{"formula": "Ba2La2Co4O11", "sg": "Pmmm", "xc": "r²SCAN", "computed lowest direct bandgap [eV]": 0.44}
{"formula": "BaGa2As2", "sg": "No. 14", "xc": "HSE06", "computed lowest direct bandgap [eV]": 1.85}